Simulation summary

According to rev-vdW-DF2, NiCl2(ad) → NiCl(ad) + Cl(ad) on Al/Ni-terminated NiAl(110) precovered with 22.4 × 10¹⁴ Ni atoms/cm² (0.94 nm² cell) (remark: this method missed its lab check on clean surfaces' barriers; the surface itself rearranges; the layer rearranges into a higher form than its reference, and a lower one may exist; an adsorbed state may be short-lived; the saddle has no imaginary mode on a rigid slab; the program warned about an electronic state; the saddle is mainly another motion than the bond's breaking) has a forward activation barrier from the adsorbed reactant of 0.24 eV.
According to r2SCAN, Au on Zr's site in ZrSiO4 (space group I41/amd) (remark: the spin is unsure) has an Au local moment for q = 0 (PAW sphere) of 0.36 μB and an Au local moment for q = -2 (PAW sphere) of 0.65 μB.
According to harmonic transition-state theory on rev-vdW-DF2, the reaction chd* → cyclo[CH2CHCHCHCHCH]* + H* on Ru(0001) precovered with 1.3 PhEt per nm² (1.59 nm² cell, PhEt: ethylbenzene, chd: 1,3-cyclohexadiene) (remark: this method missed its lab check on clean surfaces' barriers; any barrier to entering the layer is left out; may be too fast, as any rise to the separated fragments isn't counted) has a log10 of the unblocked reaction probability per gas-surface encounter at 300 °C (no blocking by the layer) of 0.0.
According to rev-vdW-DF2, Ti_6 on clean rutile TiO2(110) (lowest form found, unreacted with the surface) (remark: the same calculation in r2SCAN+rVV10 missed its lab check; a larger cell may hold a lower, longer shape; rests on an intact structure that is metastable against reacting with the surface; depends on the slab's thickness) has an excess energy per atom relative to the bulk metal of 0.26 eV and a cohesive energy per atom of the adsorbed cluster, including its bonding to the surface, vs. free atoms (positive = bound) of 5.13 eV.
At the LAK on r²SCAN geometries level, crystalline InGaZnO4 (R3m) at a substitutional Re doping level of 1.4×10²¹/cm³ (Zn-site fraction 11.1%) (crystal with Ga and Zn in separate layers, periodic array of neutral dopants, at the undoped r2SCAN lattice, site symmetry 1, no spin-orbit coupling) (remark: not checked against measurements; another form is close in energy, and other methods may prefer it) shows a total magnetization per dopant atom of 3.97 μB, a spin magnetic moment at the Re site of 3.00 μB and a spin moment on the atoms adjacent to Re of 0.41 μB.
According to r²SCAN molecular dynamics, one impact of a neutral 25 eV Ar atom on fluorinated monoclinic HfO2(-111), with 18.3 F per nm² (incident at 30° from the normal, on a line that passes 1.02 Å from F 1.2 Å above the top and 1.97 Å from F 1.0 Å above the top, slab at 0 K) (remark: the total energy wasn't well conserved; one trajectory, not a mean) has a kinetic energy of all atoms neither sputtered nor reflected at the end of the run (465 fs) of 4.95 eV, a ΔE_pot(t_end = 465 fs) of 6.46 eV and a final energy loss to the surrounding solid through damping after 465 fs of 11.12 eV.
At the DD-PBE0 on HSE06 geometries level, Sc on Zr's site in monoclinic ZrO2 (space group P21/c) (charge 0, spin 1/2, about C1 symmetry) (remark: a lower, rearranged state exists) shows a total spin population on the O atoms of 1.04 electrons, a total spin population on the Sc atoms of -0.01 electrons and a total spin population on the Zr atoms of -0.03 electrons.
According to ωB97X-D3(BJ), the reactant complex of the gas-phase protolysis TaH3F2 + H2 → TaH4F + HF (singlet) has a molar entropy at 298 K and 1 bar referenced to the isolated reactants of -99.6 J/(mol K) and a sum of Hirshfeld atomic charges Σq over the fragment from reactant 1 of -0.10 e.
At the r²SCAN+rVV10 level, the reaction Ga* + 3 F* + 3 HNMe2(g) → Ga(NMe2)3(g) + 3 HF(g) at the added Ga atom (originally bonded to 6 F) on GaF3(01-12) with one added GaF3 unit (2.01 nm² cell) (remark: this method missed its lab check on which materials etch) shows an overall reaction energy per removed atom of 4.51 eV.
At the r²SCAN molecular dynamics level, the recoil ejection of SiF2(OH) from the surface of low-cristobalite SiO2(101) with F at 4.9 per nm² and 3.7 per nm² of added HF (kick along the outward normal to the group SiF2(OH) as a whole, which has 1 Si-O bond to the surface and whose Si lies 1.03 Å below the highest atom, 1.63 nm² cell at 0 K, one trajectory after a recoil of 13.49 eV) shows a z(10.3 fs) − z(0) for SiF2(OH) of 0.560 Å, a z(20.8 fs) − z(0) for SiF2(OH) of 1.06 Å, a z(32.06 fs) − z(0) for SiF2(OH) of 1.53 Å, a z(46.43 fs) − z(0) for SiF2(OH) of 2.02 Å, a z(65.93 fs) − z(0) for SiF2(OH) of 2.52 Å and a z(91.43 fs) − z(0) for SiF2(OH) of 3.00 Å.
At the r²SCAN with semicore states level, an O atom (bonded to 4 In at 2.11 to 2.53 Å) in amorphous indium gallium oxide with an atomic In:Ga ratio of 2:1 (defect-free, quenched sample 4) (remark: such values missed their lab check; a learned potential made the glass) shows a NQCC C_Q for ¹⁷O of 2.69 MHz.
According to PBE0-D3(BJ) on r²SCAN+rVV10 geometries, the reaction Zr-O + NH3 → Zr-NH2 + H-O of one molecule with one Zr-O bond in amorphous-phase Zr2Al2O7 (at one 2.17 Å bond picked as typical, with the attacked Zr bonded to 7 O, and the leaving O to 1 Al and 2 Zr at angles of 97° and 107° to the bond) (remark: a learned potential made the glass; the attacked bond doesn't fully break) has a computed zone-center band gap of the transition-state supercell of 5.62 eV and a computed Γ-point band gap of the product supercell of 5.88 eV.
At the r2SCAN level, an ordered substitutional alloy with Ag occupying 1/16 of the Mo sites in Mo (space group Im-3m) (neutral Mo15Ag cell of symmetry Pm-3m, in tension along [100], other stresses relaxed) shows an E_strain at tensile strain ε = 12.5% of 175.3 meV per atom, an E_strain at tensile strain ε = 13.8% of 201.1 meV per atom and an E_strain at tensile strain ε = 15% of 226.0 meV per atom.
At the PBEsol level, HfO2:V,N (P21/c monoclinic) with 12.5% cation-site V and 6.25% anion-site N (stress-free, one quasi-random Hf28V4O60N4 cell) (remark: not checked against measurements) shows a mean optical dielectric constant of 5.49.
At the r²SCAN+rVV10 level, polar orthorhombic (Pca21) Hf0.5Zr0.5O2 with Sc on 3.12% of the cation sites and F on 1.56% of the anion sites (stress-free, one quasi-random Zr16Hf15ScO63F cell, single domain, axis 1 the long one and 3 along the polarization as counted from fluorite) (remark: not checked against measurements) shows an elastic stiffness C11 of 392 GPa, an elastic stiffness C22 of 399 GPa, an elastic stiffness C33 of 389 GPa, an elastic stiffness C23 of 130 GPa, an elastic stiffness C13 of 114 GPa and an elastic stiffness C12 of 152 GPa.
At the r²SCAN+rVV10 level, the reaction Si-O + NH3 → Si-NH2 + H-O of one molecule with one Si-O bond in amorphous Si44O66 (SiOₓ, x = 1.5) (at one 1.63 Å bond picked for a low transition state, with the attacked Si bonded to 3 O and 1 Si, and the leaving O to 2 Si at an angle of 157° to the bond) (remark: the glass is a bond-switching model) shows a ΔE_ZPE (free gas + empty glass → pre-reactive complex) of 0.09 eV and a ZPVE contribution to the reaction energy ΔE_r (w.r.t. the gas-phase reactant and guest-free glass) of 0.08 eV.
At the PBEsol ΔSCF on HSE06 geometries level, an O atom (bonded to 2 Ga at 1.82 to 2.10 Å, 1 Zn at 2.01 Å and 1 In at 2.24 Å; 4.6 Å from the defect's centre; 4.6 Å into the amorphous InGa3Zn2O8 from the interface) at an O vacancy (charge +2; 6.5 Å into the amorphous InGa3Zn2O8 from the interface) in a stack of amorphous Al2O3 on amorphous InGa3Zn2O8 (remark: atoms' shifts narrowly missed their lab check; one small model of the interface; includes a wider rearrangement of the stack; atoms move off their sites) shows an O 1s core-level shift relative to the same atom in the defect-free structure of 0.78 eV, a ΔE_B^initial(O 1s) vs. the same atom without the defect of 0.76 eV and a core-hole screening contribution to the O 1s shift with respect to the same atom in the absence of the defect of 0.02 eV.
At the DD-RSH-CAM level, a Ti-for-Al substitution in rhombohedral AlLaO3 (space group R-3c) (remark: this method missed its lab check) shows a maximum stable charge state, q_max of 1 e and a lowest thermodynamically stable charge state of -1 e.
According to binary-encounter-Bethe (BEB) theory on G0W0 levels//ωB97X-D3(BJ), gaseous Se(NEtMe)2 (name: bis(ethylmethylamido)selenium) (remark: this method missed its lab check) has a peak electron-impact total ionization cross section (TICS) of 27.6 Å².
According to HSE06 on r²SCAN geometries, an In atom (bonded to 5 O; 3.90 Å from the defect) at interstitial H (charge -1; as H on metal; nearest metals In at 1.9 Å, In at 2.0 Å, In at 2.9 Å, In at 3.3 Å and In at 3.4 Å) in In2O3 with an amorphous structure (remark: such values missed their lab check, which had only other elements; a learned potential made the glass; the structure isn't a minimum in HSE06; usually not the lowest form at this charge; the sign means little, as η is near 1) has a quadrupole coupling constant C_Q of ¹¹⁵In of -180 MHz.
According to PBEsol on HSE06 geometries, the vacancy-Hf pair (Va(Al)–Hf(Al)) in AlN (charge 0, spin 1, about Cs symmetry, nucleus: Al with 4 N at 1.87 to 1.89 Å, 1.87 Å from the atom with the most spin, mean of 2 alike, the lower in isotropic coupling's size of 2 such) (remark: the isotropic part lacks core polarization) has an isotropic component of the aluminum-27 hyperfine interaction of -12.3 MHz and a ²⁷Al dipolar hyperfine coupling b (A_∥ = a_iso + 2b) of 0.54 MHz.
At the LAK on r²SCAN geometries level, an O atom (bonded to 2 In, 1 Ga and 1 Zn; 3.14 Å from the defect) at an O vacancy (charge +2; the missing O was bonded to 2 Ga and 1 Zn; nearest metals Zn at 2.1 Å, Ga at 2.3 Å, Ga at 2.9 Å, Ga at 3.0 Å and Zn at 3.7 Å) in amorphous InGaZnO_x (In/Ga/Zn molar ratio 1/2/1) (remark: such values missed their lab check; a learned potential made the glass) shows a NQCC C_Q for ¹⁷O of 1.96 MHz.
According to DD-PBE0 on HSE06 geometries, Cu on a lattice site in Ge (at the measured lattice, charge -1, spin 1, about C3v symmetry, nucleus: Cu with 4 Ge at 2.31 to 2.35 Å, part of the defect and with the most spin) (remark: transition-metal guests' couplings missed their lab check; the ground state is unsure; probably depends on the cell's size; sensitive to the k-mesh; rough, as it's sensitive to the k-mesh; the orbital term is left out, and may be large) has an axial hyperfine parameter b of copper-63 (A∥ = a_iso + 2b) of -21.1 MHz.
At the LDA level, perovskite SrTiO3 ((111) film clamped to the lattice of SrNbO3, space group Cc, pseudocubic axes a ≤ b ≤ c) (remark: the same calculation in r2SCAN+rVV10 missed its lab check; the cell is polar, so this may be a frozen ferroelectric's response; r2SCAN+rVV10 missed a lab check of how strain shifts anatase's soft mode; omits the quantum motion that keeps real SrTiO3 non-polar) shows a soft-mode fraction of the ionic dielectric tensor component ε_ion,aa of 0.30, a fraction of the b-axis ionic permittivity due to the soft mode of 0.47 and a c-axis soft-mode contribution normalized to the c-axis ionic dielectric constant of 0.47.
At the rev-vdW-DF2 level, Zn in place of one Ti atom in the top plane of the Si/Ti-terminated C54-TiSi2(131) surface (axes a < b < c) shows a Zn height above the topmost atoms of the clean surface of -0.34 Å, a displacement Δr of Zn from its nominal lattice site of 0.30 Å, a nearest-neighbor Zn–Si distance of 2.52 Å, a nearest-neighbor Zn–Ti distance of 2.89 Å, a partial charge on Zn from Bader analysis of 0.06 e and a maximal displacement magnitude among host atoms of 0.20 Å.
At the harmonic transition-state theory on RPBE//rev-vdW-DF2 level, the reaction Al(N(CH3)2)(C2H5)* → Al(N(CH3)2)* + C2H5* on Al-terminated D023-ZrAl3(110) shows a lg(k_fwd/s⁻¹) at 200 °C of 5.1, a lg(k_fwd/s⁻¹) at 300 °C of 6.4, a lg(k_fwd/s⁻¹) at 400 °C of 7.4 and a log10(k_rev/s⁻¹) at 300 °C, per site at unit coverages of 10.6.
According to DD-PBE0 on HSE06 geometries, a Cd-for-Mg substitution in MgO (charge +1, spin 1/2, about D2h symmetry, nucleus: Cd with 6 O at 2.14 to 2.22 Å, part of the defect, 2.14 Å from the atom with the most spin) (remark: the isotropic part lacks core polarization) has a ¹¹¹Cd isotropic hyperfine coupling constant of 606 MHz and an axial part (A∥ − a_iso)/2 of the cadmium-111 hyperfine interaction of 62.3 MHz.
According to r2SCAN, an In atom (bonded to 6 O; 3.95 Å from the defect) at an O vacancy with one H 2.1 Å away (charge -1; as H on metal; the missing O was bonded to 2 In and 1 Ga; the metals nearest to the vacant site are Ga at 1.5 Å, In at 1.7 Å, In at 2.3 Å, Ga at 3.8 Å and In at 3.9 Å) in amorphous InGaZnO_x (In/Ga/Zn molar ratio 2/1/1) (remark: not checked against measurements; a learned potential made the glass; metals trap two of the electrons, and in HSE06 such forms are almost never as stable as charge +1; without the cell's charged background, about 0.2 eV higher per unit of positive charge; with the core hole its sign may differ) has an initial-state In 1s core-level binding energy shift relative to the In average in the defect-free film of -0.04 eV and an In 1s binding energy shift in the initial-state approximation, relative to the same atom without the defect of -0.04 eV.
At the LDA level, rutile-phase TiO2 containing 1 Sr and 2 Ta in place of Ti atoms per 16 formula units (lowest arrangement found, stress-free, space group P1, the ideal rutile cell's axes a ≤ b) (remark: the same calculation in r2SCAN+rVV10 missed its lab check; the rutile cell can't hold a distortion that may lower it; the cell is polar, so this may be a frozen ferroelectric's response; undoped rutile TiO2 comes out much too soft) shows a soft phonon frequency for polarization along a of 45 cm^-1, a soft TO mode frequency for E ∥ b of 45 cm^-1, a soft-mode frequency along the c axis of 71 cm^-1, a soft-mode fraction of the ionic dielectric tensor component ε_ion,aa of 0.13, a fraction of the b-axis ionic permittivity due to the soft mode of 0.18 and a c-axis soft-mode contribution normalized to the c-axis ionic dielectric constant of 0.33.
At the rev-vdW-DF2 level, an adsorbed layer of CH on Al-terminated Ni2Al3(10-11) (1.21 nm² cell) (remark: lies above a mixture of thinner and denser layers in rev-vdW-DF2) shows a work function of the adsorbate-covered surface at 9.1 per nm² of 3.77 eV and a mean net charge per adsorbate from Bader analysis, coverage 9.1 per nm² of -2.13 e.
At the DD-RSH-CAM level, a Nb-for-Zn substitution in ZnSe (remark: a charge may not be stable) shows a maximum stable charge state, q_max of 3 e.
At the ωB97M-V/SMD//B3LYP-D4 with no outer waters level, aqueous [Ni(C2H3O2)3(H2O)3]⁻ (octahedral, triplet, ligand bound by 3 carboxyl O; ligand, in any protonation state: acetate) shows a Ni-O(carboxyl) bond order (Wiberg) of 0.18 and a Wiberg bond index (WBI) of the Ni–water bond of 0.16.